Computed values

Q: What does RPBE//r2SCAN+rVV10 give for the reaction OH* → O* + H* (ligand's decomposition on a metal; following H2O → OH* + H) on Ir(111) surface, no adsorbates or surface termination groups (lateral cell area of 1.02 nm²)?
A: The activation energy E_a is 0.96 eV and the reverse reaction barrier is 1.12 eV.

Q: What does RPBE//r2SCAN+rVV10 give for the reaction ZnEt2 → ZnEt* + Et* (dissociative adsorption) on Mo(110), with half a layer of O in threefold hollows (2×1) (1.12 nm² cell) (remark: r2SCAN+rVV10 missed its lab check on barriers)?
A: The E_a (relative to the adsorbed state) is 0.03 eV, the E_TS − E(separated reactants) is 0.50 eV, the reverse reaction barrier is 0.74 eV and the energetic span δE, max(E_j − E_i) with state j after state i is 0.50 eV.

Q: What does optB88-vdW//r2SCAN+rVV10 give for the reaction Hf(NEtMe)4 → C12H31HfN4* + H* (by C-H scission, with the H going to the surface's N; Hf(NEtMe)4 = tetrakis(ethylmethylamido)hafnium) on clean TiN(100) (slab cell with a surface area of 1.16 nm²) (remark: r2SCAN+rVV10 missed its lab check on barriers; crowded by its periodic images)?
A: The activation energy E_a referenced to the adsorbed state is 1.30 eV and the energy of the transition state with respect to the separated reactants is -1.38 eV.

Task: estimate the RPBE//r2SCAN+rVV10 result for the etch step *WI3 + *I → WI4(g) (the W is an adatom, and takes I from the terrace) on W(110) with 0.9 I per nm² on its terrace (1.13 nm² cell) (remark: not checked against measurements; a lower path may exist; no saddle was found; the initial surface has a lower form; the open-shell product is less sure).
Answer: energy barrier 5.30 eV

Task: estimate the rev-vdW-DF2//r2SCAN+rVV10 result for the reaction O-H* + SiMe3(NMe2) → O-SiMe3* + HNMe2 (SiMe3(NMe2) = (dimethylamino)trimethylsilane) on Si(100)-(2×1), with one OH and one H on each dimer, and every OH on the same side of the row (1.18 nm² cell) (remark: r2SCAN+rVV10 missed its lab check on barriers).
Answer: activation energy E_a referenced to the adsorbed state 0.55 eV and energy of the transition state with respect to the separated reactants -0.26 eV

Q: What does rev-vdW-DF2//r2SCAN+rVV10 give for the etch step *Cu + *Br → CuBr(g) (the Cu is an adatom, and takes Br from the terrace) on (100) surface of copper carrying 1.0 Br per nm² on the terrace (A = 1.01 nm² per surface cell) (remark: not checked against measurements)?
A: The energy barrier is 0.15 eV, the reverse activation barrier relative to the adsorbed products is 0.03 eV and the largest cumulative energy rise from any state to a later one on the reaction and desorption pathway is 2.87 eV.

Q: What does rev-vdW-DF2//r2SCAN+rVV10 give for the reaction N-H* + HfCl4 → N-HfCl3* + HCl on a-Si3N4 surface at coverages of 4.3 nm⁻² for F and 4.3 nm⁻² for NH (slab cell with a surface area of 1.16 nm²) (remark: r2SCAN+rVV10 missed its lab check on barriers; its edge-sharing tetrahedra may be unusually reactive; one patch of a glass that a learned potential made; the slab has a lower form)?
A: The activation energy E_a referenced to the adsorbed state is 1.12 eV and the energy of the transition state with respect to the separated reactants is 0.32 eV.

Task: estimate the ωB97M-V//r2SCAN+rVV10 result for the reaction O-H* + Ru(EtCp)2 → O-Ru(EtCp)* + EtCpH (Ru(EtCp)2 = bis(ethylcyclopentadienyl)ruthenium) on OH-functionalized 4H-SiC(0001) with one group on each top-layer Si atom (slab cell with a surface area of 0.98 nm²) (remark: r2SCAN+rVV10 missed its lab check on barriers; a higher saddle may lie on the way; crowded by its periodic images; on the hexagonally stacked one of this polytype's two terraces; the saddle covers only part of the step).
Answer: activation energy E_a referenced to the adsorbed state 2.98 eV and energy of the transition state with respect to the separated reactants 2.09 eV

Task: estimate the optB88-vdW//r2SCAN+rVV10 result for the reaction Mo(NMe2)4 → Mo(NMe2)3* + NMe2* (Mo(NMe2)4 = tetrakis(dimethylamido)molybdenum) on bare C54-TiSi2(001) slab (slab cell with a surface area of 1.57 nm²) (remark: r2SCAN+rVV10 missed its lab check on barriers; its electronic state is in doubt; other bonds change too; the slab has a lower form).
Answer: activation energy E_a referenced to the adsorbed state 0.81 eV and energy of the transition state with respect to the separated reactants -3.44 eV

Task: estimate the RPBE//r2SCAN+rVV10 result for the reaction NiCp2 → C10H9Ni* + H* (by C-H scission; NiCp2 = bis(cyclopentadienyl)nickel) on bare Ru(0001) (1.01 nm² cell) (remark: r2SCAN+rVV10 missed its lab check on barriers; crowded by its periodic images; the adsorbed molecule has a nearly broken bond).
Answer: activation energy E_a referenced to the adsorbed state 0.39 eV

Q: What does RPBE//r2SCAN+rVV10 give for the etch step (*O)SiF3 + HF(g) + H2O(g) → *OH + H2O(g) + SiF4(g) (HF breaking the last Si-O back bond, with H2O as the proton's relay; once the site has reacted with 2 HF) on amorphous SiO2 surface with 1.4 free OH/nm² (reaction site: Si, initial bonds to F: 1.56, 1.57 and 1.58 Å, to O: 1.59 Å, bond broken: 1.59 Å, cell area: 1.45 nm²) (remark: r2SCAN+rVV10 missed its lab check on barriers; a higher saddle may lie on the way; a lower adsorbed state, with the proton already passed, may exist; one patch of a glass that a learned potential made; one site of one small amorphous model; the saddle covers only a later part of the step; the surface is metastable, as it has a lower form)?
A: The forward barrier from the adsorbed state is 1.19 eV and the max(E_later − E_earlier) over all pairs of states on the reaction pathway, desorption included is 1.19 eV.

Q: What does HSE06-D3(BJ)//r2SCAN+rVV10 give for the reaction H* + H* → H2(g) (recombinative desorption) at facing atoms of two dimer rows (Si-H and Ge-H) on H-covered Si(001)-2×1 (2.36 nm² cell) (remark: r2SCAN+rVV10 missed its lab check on barriers; the path was followed in a higher electronic state)?
A: The activation energy E_a is 2.36 eV and the E_a,rev (from adsorbed products) is 0.34 eV.

Task: estimate the RPBE//r2SCAN+rVV10 result for the ligand transfer F* + GaCl3 → Cl* + GaFCl2, which hands Cl to a top Zr atom (originally bonded to 5 F and 3 O) on fluorinated m-ZrO2(-111), F areal density 18.0 × 10¹⁴ cm⁻² (A = 1.33 nm² per surface cell) (remark: r2SCAN+rVV10 missed its lab check on barriers; a higher saddle may lie on the way; a lower path may exist; other bonds change too; the barrier may be largely the molecule's release from another site; the starting site has a lower form; the surface is metastable, as it has a lower form).
Answer: activation energy E_a, referenced to the adsorbed state 0.83 eV, E_TS − E_separated reactants 1.19 eV, reverse activation barrier relative to the adsorbed products 0.18 eV and largest cumulative energy rise from any state to a later one on the reaction and desorption pathway 1.19 eV

Task: estimate the rev-vdW-DF2//r2SCAN+rVV10 result for the reaction O-H* + HfCl4 → O-HfCl3* + HCl (first ligand exchange) on GaN(0001), with OH on three in four of the top Ga atoms and H2O on the rest (lateral cell area of 1.05 nm²) (remark: r2SCAN+rVV10 missed its lab check on barriers; other bonds change too; the polar slab has an unscreened field).
Answer: E_a (relative to the adsorbed state) 1.04 eV, E_TS − E(separated reactants) -0.76 eV and E_a,rev (from adsorbed products) 0.66 eV

Q: What does r2SCAN+rVV10 give for the ligand transfer F* + Si(CH3)4 → CH3* + SiF(CH3)3, which hands CH3 to a top La atom (originally bonded to 9 F) on LaF3(0001) (1.33 nm² cell) (remark: this method missed its lab check on barriers)?
A: The activation energy E_a, referenced to the adsorbed state is 2.11 eV and the E_TS − E_separated reactants is 1.58 eV.

Q: What does ωB97M-V//r2SCAN+rVV10 give for the reaction C2H5O* + H* → EtOH at a full inhibitor layer of ethanol (bound by EtOH + OH* → C2H5O* + H2O; 3.4 per nm²) on a-WO3 surface (4.1 OH nm⁻²) representing the native oxide of tungsten (slab cell with a surface area of 1.46 nm²) (remark: r2SCAN+rVV10 missed its lab check on layers' densities and losses; may be too low, as electrons probably enter the slab's coarsely sampled conduction band; one patch of a glass that a learned potential made)?
A: The reaction barrier is 0.37 eV, the reaction energy excluding product desorption is 0.27 eV, the reaction energy to the separated products is 2.20 eV and the by-product desorption energy is 1.93 eV.